RPBE gives HCHO on an otherwise clean Cu(111) surface (undissociated, 1.14 molecules/nm²) a shortest bond from adsorbate C to surface Cu of 2.15 Å.